Calculated properties

1. CsMgP3Zn3 (space group Pmm2, no. 25): r2SCAN Cs 5p PDOS per atom integrated over occupied states 6.0, occupied Cs 5p band center relative to the valence band maximum -8.84 eV, Zn 3d PDOS per atom integrated over occupied states 10, occupied Zn 3d band center relative to the valence band maximum -7.10 eV, P 3p PDOS per atom integrated over occupied states 4.8, occupied P 3p band center relative to the valence band maximum -2.36 eV
2. Co3Ir2 (space group R-3m): r2SCAN Co 3d PDOS per atom integrated over occupied states 7.7, occupied Co 3d band centre relative to E_F -2.83 eV, Ir 5d PDOS per atom integrated over occupied states 8.0, occupied Ir 5d band centre relative to E_F -3.71 eV
3. La4PdSn3 (space group Pmm2, no. 25): r2SCAN La 5d PDOS per atom integrated over occupied states 2.1, occupied La 5d band centre relative to E_F -1.64 eV, La 4f PDOS per atom integrated over occupied states 0.1, occupied La 4f band centre relative to E_F -1.36 eV, Pd 4d PDOS per atom integrated over occupied states 9.3, occupied Pd 4d band centre relative to E_F -2.98 eV
4. C4MgSc8 (space group C2/m, no. 12): r2SCAN Sc 3d PDOS per atom integrated over occupied states 1.8, occupied Sc 3d band centre relative to E_F -1.90 eV, C 2p PDOS per atom integrated over occupied states 3.6, occupied C 2p band centre relative to E_F -2.47 eV
5. Br3Cs8I3O (space group R-3m, no. 166): r²SCAN+rVV10 Br 4p PDOS per atom integrated over occupied states 5.8, occupied Br 4p band center relative to the valence band maximum -2.82 eV
6. Rh4AgZnGa2 (space group P4/mmm): r2SCAN Rh 4d PDOS per atom integrated over occupied states 8.5, occupied Rh 4d band centre relative to E_F -2.13 eV, Ag 4d PDOS per atom integrated over occupied states 9.7, occupied Ag 4d band centre relative to E_F -4.64 eV, Zn 3d PDOS per atom integrated over occupied states 10, occupied Zn 3d band centre relative to E_F -6.98 eV
7. As2CaHK3O8 (space group C2/m, no. 12): r2SCAN As 4p PDOS per atom integrated over occupied states 1.2, occupied As 4p band center relative to the valence band maximum -3.98 eV, O 2p PDOS per atom integrated over occupied states 5.1, occupied O 2p band center relative to the valence band maximum -1.75 eV
8. Ag3Zn2 (space group Immm): r2SCAN Ag 4d PDOS per atom integrated over occupied states 9.9, occupied Ag 4d band centre relative to E_F -5.23 eV, Zn 3d PDOS per atom integrated over occupied states 10, occupied Zn 3d band centre relative to E_F -7.81 eV
9. CeKTe3Zn (space group Cmcm, no. 63): r²SCAN+rVV10 K 3p PDOS per atom integrated over occupied states 6.0, occupied K 3p band center relative to the valence band maximum -14.45 eV, Ce 5d PDOS per atom integrated over occupied states 1.9, Ce 4f PDOS per atom integrated over occupied states 1.3, occupied Ce 4f band center relative to the valence band maximum -0.19 eV, Zn 3d PDOS per atom integrated over occupied states 10
10. V2O3F (space group Imma): r²SCAN+U V 3d PDOS per atom integrated over occupied states 3.0, occupied V 3d band center relative to the valence band maximum -3.12 eV, O 2p PDOS per atom integrated over occupied states 4.9, occupied O 2p band center relative to the valence band maximum -4.32 eV, F 2p PDOS per atom integrated over occupied states 5.6, occupied F 2p band center relative to the valence band maximum -5.99 eV
11. C12H14Cl2I4N2Pb (space group P2_1/c, no. 14): r²SCAN+rVV10 Pb 6p PDOS per atom integrated over occupied states 1.6, occupied Pb 6p band center relative to the valence band maximum -3.22 eV, C 2p PDOS per atom integrated over occupied states 2.8, occupied C 2p band center relative to the valence band maximum -5.43 eV, I 5p PDOS per atom integrated over occupied states 5.5, occupied I 5p band center relative to the valence band maximum -1.31 eV
12. CdK3O9Pu2 (space group Cm, no. 8): r²SCAN+U Pu 5f PDOS per atom integrated over occupied states 4.7, occupied Pu 5f band center relative to the valence band maximum -2.42 eV, O 2p PDOS per atom integrated over occupied states 4.6, occupied O 2p band center relative to the valence band maximum -2.57 eV
13. CsKFe2S4 (space group C2): r²SCAN+rVV10 Cs 5p PDOS per atom integrated over occupied states 6.0, occupied Cs 5p band center relative to the valence band maximum -7.87 eV, K 3p PDOS per atom integrated over occupied states 6.0, occupied K 3p band center relative to the valence band maximum -13.84 eV, Fe 3d PDOS per atom integrated over occupied states 6.3, occupied Fe 3d band center relative to the valence band maximum -3.65 eV
14. Ga4PdRu3 (space group Pmmm, no. 47): r2SCAN Ga 4p PDOS per atom integrated over occupied states 2.0, occupied Ga 4p band centre relative to E_F -4.15 eV
15. Dy2Ni12As7 (space group P-6): r2SCAN As 4p PDOS per atom integrated over occupied states 3.8, occupied As 4p band centre relative to E_F -5.04 eV
16. RbHgPdBr5 (space group C2/c): r²SCAN+rVV10 Br 4p PDOS per atom integrated over occupied states 5.5, occupied Br 4p band center relative to the valence band maximum -2.08 eV